At the B2GP-PLYP-D3(BJ)//ωB97X-D3(BJ) level, the gas-phase dissociation AlH3(SMe2) → AlH2(SMe2) + H (remark: not checked against measurements) shows a ΔE_diss(0 K) of 3.59 eV. According to transition-state theory on HSE06-D3(BJ)//r²SCAN+rVV10, the reaction N-H* + MoCl5 → N-MoCl4* + HCl at a full inhibitor layer of 1,2,4-triazole (bound by triazole + NH2* → C2H2N3* + NH3; 3.4 per nm²) on a-Si3N4 with an areal density of 4.3 per nm² for NH2 and 4.3 per nm² for NH (1.16 nm² supercell, gas pressure 10 Pa) (remark: not checked against measurements; its edge-sharing tetrahedra may be unusually reactive; one patch of a glass that a learned potential made; the slab has a lower form; with estimated vibrations) has a log10 of the forward rate constant from the adsorbed state (s⁻¹) at 400 °C of -9.0. According to r²SCAN+rVV10, the band of the skeletal bend at Al bonded to four N (mixed with the rock of CH3 bonded to Al and Si; symmetric Si-C stretch of CH3 bonded to Si; the higher in wavenumber of 2 such; one mode per cell) at the reacting site after the step SiMe3(NMe2) → SiMe3* + NMe2* on bare AlN(10-10) (0.9 nm² cell) (remark: the product may have lower forms; less sure, as it couples to atoms that were held) has a proportion of the band due to the named motion of 27 %. At the ωB97M-V//ωB97X-D3(BJ) level, gaseous Cu(SMe2) (name: (dimethyl sulfide)copper) (remark: not checked against measurements; a ground state's spin is unsure) shows an electron affinity (adiabatic, anion in loosely held pieces) of 0.85 eV. According to DFT (LDA), (Mg, O)-codoped Al0.75Sc0.25N in the layered hexagonal structure (buckling fixed at zero, 4.17% cation and 4.17% anion substitution, respectively) (fully relaxed, single Al34Sc12Mg2N46O2 SQS) (remark: not checked against measurements) has a relative energy (wurtzite phase = 0) of 64.1 meV per formula unit. At the B3LYP-D4/C-PCM with no outer waters level, the VO3F²⁻ ion in water solution (tetrahedral geometry, singlet state) shows a ZPE correction of 27.4 kJ/mol and a ligancy of V of 4. At the hybrid DFT (HSE06) level, P21/c-phase Hf0.5Zr0.5O2 doped with silicon (3.12% of cations) and containing uncompensated oxygen vacancies (3.12% of oxygen sites) (fully relaxed, single Zr16Hf15SiO62 SQS) (remark: not checked against measurements) shows an average clamped static dielectric constant of 18.8, a mean optical dielectric constant of 4.74, a minimum principal value of the static relative permittivity tensor at fixed strain of 15.0, an intermediate principal component of the static permittivity tensor (clamped) of 19.4 and a greatest principal value of the static relative permittivity tensor at zero strain change of 21.9. At the r²SCAN with spin–orbit coupling level, β-tungsten monoboride (space group Cmcm) (remark: not checked against measurements) shows a specific Sharvin conductance, (001) plane of 1.22 ×10¹⁵ S/m², a specific Sharvin conductance, (100) plane of 0.888 ×10¹⁵ S/m², a specific Sharvin conductance, (010) plane of 0.960 ×10¹⁵ S/m², a specific Sharvin conductance, (110) plane of 0.908 ×10¹⁵ S/m², a specific Sharvin conductance, (101) plane of 1.04 ×10¹⁵ S/m² and a specific Sharvin conductance, (011) plane of 1.17 ×10¹⁵ S/m². According to transition-state theory on rev-vdW-DF2//r²SCAN+rVV10, Mo(CO)6 adsorbed on a full inhibitor layer of butanoic acid (bound by nPrCOOH + OH* → C4H7O2* + H2O; 4.5 per nm²), less one molecule per cell, on non-crystalline Al2O3 with 7.2 surface OH groups per square nanometer (1.11 nm² supercell) (remark: not checked against measurements; one patch of a glass that a learned potential made; the reference layer relaxed to a lower form; the slab has a lower form; with estimated vibrations) has an Arrhenius parameter Ea of molecular desorption at 250 °C of 0.54 eV, a log10 of the rate coefficient for molecular desorption in s⁻¹ at 150 °C of 10.0, a log10 of the rate coefficient for molecular desorption in s⁻¹ at 250 °C of 11.2 and a log10 of the rate coefficient for molecular desorption in s⁻¹ at 350 °C of 12.0. At the HSE06 on r²SCAN+rVV10 geometries level, Sc substituting for Ga paired with an N vacancy at the 180° domain wall on (10-10) in wurtzite GaN (IDB* zigzag wall, q = +1, defect sites (0.333, 0.667, 0) and (-0.333, 0.333, 0) in the paraelectric reference cell, 99 Å² of wall per defect, wall kept planar as it moves) (remark: not checked against measurements) shows an activation energy for motion of an equal area of pristine domain wall of 3.425 eV. At the transition-state theory on r²SCAN+rVV10 level, the reaction [C4H10N]* + MoCl5 → Cl* + [C4H10N]MoCl4 at a full inhibitor layer of butylamine (bound by BuNH2 → C4H10N* + ½ H2; 6.1 per nm²) on bare W(110) slab (1.48 nm² supercell, gas pressure 10 Pa) (remark: not checked against measurements; each molecule is taken to wait as the bound ion; from a constrained structure, not a true saddle; the adsorbed precursor is ionized, so this holds only at about one per cell; the top may be a constrained point on the way into the layer; with estimated vibrations) shows an Ea(from adsorbed state, 400 °C) in the Arrhenius rate law of 1.63 eV, a log10 of the pre-exponential factor for the reaction from the adsorbed state in s⁻¹ at 400 °C of 12.2 and a log10 of the forward rate constant from the adsorbed state (s⁻¹) at 400 °C of 0.0. At the hybrid DFT (HSE06) level, bcc magnesium (r2SCAN-optimized geometry) (remark: the lattice has imaginary phonons at 295 K in one or more functionals) shows a specific Sharvin conductance, (001) plane of 0.845 ×10¹⁵ S/m², a specific Sharvin conductance, (110) plane of 0.863 ×10¹⁵ S/m² and a specific Sharvin conductance, (111) plane of 0.873 ×10¹⁵ S/m².